AlCu (C2/m), N at a vacancy of Cu near Cu on Al's site, replacing one 4i Al atom whose nearest neighbor is Cu at 2.50 Å, cell with β = 125°
functional: PBEsol
remark: not checked against measurements
formation energy relative to that of interstitial N next to a vacancy of Al, vacancy on the 4i Al site whose nearest neighbor is Cu at 2.50 Å: -1.07 eV